First-principles data

transition-state theory on HSE06-D3(BJ)//r²SCAN+rVV10 with a CCSD(T) cluster correction run on SiO2 (amorphous, OH coverage 4.1 nm⁻²), reaction O-SiH2Me* + H2O → O-SiHMe(OH)* + H2 (co-reactant's ligand exchange; following O-H* + SiH3Me → O-SiH2Me* + H2; the grafted Si is bonded to one O of the surface), 1.45 nm² cell (remark: r2SCAN+rVV10 missed its lab check on barriers; one patch of a glass that a learned potential made) finished: log10 of the first-order rate constant in s⁻¹ for barrier crossing from the adsorbed state at 300 °C = -1.5, log10 of the first-order rate constant in s⁻¹ for barrier crossing from the adsorbed state at 400 °C = 0.3
transition-state theory on r²SCAN+rVV10 run on (110) surface of germanium with every outermost atom terminated by a single hydrogen atom, etch step (*Ge)(*GeH)GeF2 + HF(g) + HF(g) → (*GeH)GeF3 + *GeH + HF(g) (HF breaking the Ge-Ge back bond, with a second HF as the proton's relay; once the site has reacted with 1 HF), 1.36 nm² cell (remark: this method missed its lab check on barriers; a higher saddle may lie on the way; the relay never takes the proton) finished: base-10 logarithm of the first-order rate constant in s⁻¹ for reaction of the adsorbed reactant at 25 °C = -13.8, base-10 logarithm of the first-order rate constant in s⁻¹ for reaction of the adsorbed reactant at 250 °C = -2.5, base-10 logarithm of the first-order rate constant in s⁻¹ for reaction of the adsorbed reactant at 600 °C = 3.6
transition-state theory on HSE06-D3(BJ)//r²SCAN+rVV10 run on amorphous Si3N4 with 4.3 F and 4.3 NH per nm², etch step (*N)SiF3 + Cl(g) → *N• + SiClF3(g) (Cl• breaking the last Si-N back bond, from the Si side; once the site has reacted with 2 HF), at a site where one Si atom starts bonded to F at 1.57, F at 1.58, F at 1.58, N at 1.67 Å, 1.16 nm² cell (remark: this method missed its lab check on barriers; a higher saddle may lie on the way; its edge-sharing tetrahedra may be unusually reactive; one patch of a glass that a learned potential made; one site of one small amorphous model; semilocal DFT tends to lower or remove radicals' barriers; the products lie above the transition state; the surface is metastable, as it has a lower form) finished: log10 of the first-order rate constant in s⁻¹ for reaction of the adsorbed reactant at 25 °C = -7.4, log10 of the first-order rate constant in s⁻¹ for reaction of the adsorbed reactant at 250 °C = 1.2, log10 of the first-order rate constant in s⁻¹ for reaction of the adsorbed reactant at 600 °C = 5.9